Computed values

1. HfTiSi4 (space group F222, no. 22), (110) surface, 4.2-Å-thick slab: PBEsol mean distance to the nearest neighbour 2.456 Å, distance between the film's outermost nuclei 3.034 Å, shortest distance between two atoms 2.390 Å
2. TiGeSi (space group F222, no. 22), (110) surface, 8.4-Å-thick slab: r2SCAN mean distance to the nearest neighbour 2.529 Å, distance between the film's outermost nuclei 7.514 Å, shortest distance between two atoms 2.482 Å
3. HfSiC2 (space group R3m, no. 160), (11-20) surface, 9.9-Å-thick slab: PBE mean distance to the nearest neighbour 1.942 Å, distance between the film's outermost nuclei 8.647 Å, shortest distance between two atoms 1.822 Å
4. HfTiGe2Si2 (space group C2, no. 5), (100) surface, 4.4-Å-thick slab: PBE mean distance to the nearest neighbour 2.522 Å, distance between the film's outermost nuclei 4.192 Å, shortest distance between two atoms 2.451 Å
5. SrPdZnSi2 (space group I-4m2, no. 119), (100) surface, 6.4-Å-thick slab: PBE mean distance to the nearest neighbour 2.585 Å, distance between the film's outermost nuclei 4.612 Å, shortest distance between two atoms 2.383 Å
6. AgCu3O2, (0001) film, about 12 Å thick (on the ordered crystal's own axes), with S for the outermost O: PBE mean distance to the nearest neighbour 1.961 Å, height between the outermost atoms 12.25 Å, distance from a replaced site to the nearest atom of the rest of the film 2.136 Å
7. AgRu (space group P-6m2), (11-20) surface, 5.4 Å film: PBEsol mean distance to the nearest neighbour 2.511 Å, distance between the film's outermost nuclei 4.317 Å, shortest distance between two atoms 2.329 Å
8. NiCu5 (space group C2/m, no. 12), (010) surface, 3.8-Å-thick slab: PBEsol mean distance to the nearest neighbour 2.424 Å, distance between the film's outermost nuclei 2.398 Å, shortest distance between two atoms 2.398 Å
9. WSSe (space group P-3m1, no. 164), 2D sheet, layer count 1: PBE+D3(BJ) mean distance to the nearest neighbour 2.456 Å, height between the outermost atoms 3.264 Å, lattice constant a 3.222 Å
10. RuNiGaAl (space group P4mm, no. 99), (110) surface, 8.4-Å-thick slab: PBEsol mean distance to the nearest neighbour 2.482 Å, distance between the film's outermost nuclei 6.604 Å, shortest distance between two atoms 2.405 Å
11. Hg2Zn3SeTe4 (space group Imm2, no. 44), (010) surface, 6.5-Å-thick slab: LDA mean distance to the nearest neighbour 2.585 Å, distance between the film's outermost nuclei 4.948 Å, shortest distance between two atoms 2.436 Å
12. AlBN2, (010)-oriented slab, slab thickness of about 10 Å, indexed in the ordered cell, Al atoms nearest the surface replaced with In: PBE mean distance to the nearest neighbour 1.690 Å, height between the outermost atoms 9.190 Å, distance from a replaced site to the nearest atom of the rest of the film 2.177 Å
13. Si2CGe (space group Pmc21, no. 26), (110) surface, 12.0-Å-thick slab: PBE mean distance to the nearest neighbour 2.001 Å, distance between the film's outermost nuclei 10.54 Å, shortest distance between two atoms 1.797 Å
14. B20 OsSi, (001) surface, 4.7-Å-thick slab: PBEsol mean distance to the nearest neighbour 2.423 Å, distance between the film's outermost nuclei 3.377 Å, shortest distance between two atoms 2.393 Å
15. wurtzite GaSb (space group P63mc), (11-20) surface, 12.9 Å film: PBEsol mean distance to the nearest neighbour 2.629 Å, distance between the film's outermost nuclei 11.25 Å, shortest distance between two atoms 2.605 Å
16. Bi2Sb2S3Te3 (space group C2/m), sheet, 1 layer: PBE+D3(BJ) mean distance to the nearest neighbour 2.826 Å, height between the outermost atoms 7.327 Å, lattice constant a 4.108 Å, lattice constant b 7.135 Å
17. NbRu2Al (space group P4/mmm, no. 123), (110) surface, 4.4-Å-thick slab: PBE mean distance to the nearest neighbour 2.578 Å, distance between the film's outermost nuclei 2.322 Å, shortest distance between two atoms 2.568 Å
18. dhcp Al, (10-10) surface, 7.4-Å-thick slab: PBE mean distance to the nearest neighbour 2.836 Å, distance between the film's outermost nuclei 6.558 Å, shortest distance between two atoms 2.826 Å
19. ZrMoN2 (space group P-6m2, no. 187), (11-20) surface, 7.3-Å-thick slab: PBEsol mean distance to the nearest neighbour 2.101 Å, distance between the film's outermost nuclei 6.095 Å, shortest distance between two atoms 1.985 Å
20. Al2GaAs3 (space group Imm2, no. 44), (010) surface, 18.3-Å-thick slab: r2SCAN mean distance to the nearest neighbour 2.445 Å, distance between the film's outermost nuclei 16.52 Å, shortest distance between two atoms 2.419 Å
21. AuAg6 (space group R-3), (11-20) surface, 7.6 Å film: PBEsol mean distance to the nearest neighbour 2.767 Å, distance between the film's outermost nuclei 6.700 Å, shortest distance between two atoms 2.718 Å
22. rocksalt TiN (space group Fm-3m, no. 225), (001) surface, 12.6-Å-thick slab: PBEsol mean distance to the nearest neighbour 2.056 Å, distance between the film's outermost nuclei 10.63 Å, shortest distance between two atoms 1.968 Å
23. KFeSe2 (space group C2/c, no. 15), (001) surface, 7.8-Å-thick slab: PBE (remark: not the ground state) mean distance to the nearest neighbour 2.539 Å, distance between the film's outermost nuclei 6.816 Å, shortest distance between two atoms 2.198 Å
24. Y2Al3SnSi (space group Cm), (010) surface, 6.2 Å film: PBEsol mean distance to the nearest neighbour 2.725 Å, distance between the film's outermost nuclei 4.894 Å, shortest distance between two atoms 2.517 Å